First-principles data

Si→Al substitution at the coincident-site-lattice interface of C54 TiSi2(001) and 2H (wurtzite) AlN(000-1) with N termination, substituting for Si 2.8 Å from the interface plane, one solute atom per 0.79 nm², matched at 4:9 surface cells, rotated by 0.1°, AlN strained by 2.5% and 1.9%, with a the shortest axis and c the longest
functional: r2SCAN meta-GGA
remark: not checked against measurements; an idealized interface, with no sites tried inside the AlN
segregation energy relative to a substitutional site in bulk TiSi2 (negative = favorable segregation): -0.87 eV